| compound | space group | system | theory | remark | result |
|---|---|---|---|---|---|
| hexagonal Al1 Mo1 Ni1 | P-6m2 | - | DFT (PBEsol) | - | ρ 7.549 g/cm^3; mean nearest-neighbour distance 2.490 Å; a-axis length 4.145 Å; c-axis length 2.686 Å; mean Al-site bond distance (CN = 11) 2.638 Å |
| TiAuAl | P-6m2 | - | EAM (force field) | doubtful: it relaxed to a cell whose proportions differ from the given one's by over 8% | lowest optical phonon frequency at Γ (imaginary shown as negative) -30.51 cm^-1 |
| cubic Ni2 Ti1 | Fd-3m | - | DFT (r2SCAN) | - | cell volume per atom 12.2 A^3/atom |
| monoclinic Ag3 Hg2 | C2/m | on the lattice of Au2Ag3 | SOGGA | - | electronic density of states near the Fermi level (within about 0.2 eV) 0.256 states/eV per atom |
| trigonal C1 Si1 Sn1 Zr1 | P3m1 | - | SCAN+rVV10 | - | cell volume per atom 19.0 A^3/atom |
| B2 CoAl | Pm-3m | +1.2% shear strain between [110] and [001] | TM | - | electronic density of states near the Fermi level (within about 0.2 eV) 0.424 states/eV per atom; average electron speed at the Fermi level 3.065 10⁵ m/s; E_strained − E_unstrained 0.784 meV per atom; tangential stress 1.959 GPa |
| trigonal As2 Eu1 Mg2 | P-3m1 | -1% biaxial strain in the (0001) plane | DFT (PBEsol) | - | total magnetic moment per atom 1.40 μB/atom |
| tetragonal Fe1 Rh1 Si2 | P4/mmm | - | r²SCAN+SOC | - | electronic density of states near the Fermi level (within about 0.2 eV) 0.383 states/eV per atom; maximum spin magnetic moment on a single atom 1.319 Bohr magnetons; maximum absolute m_orb over all atomic sites 0.015 Bohr magnetons |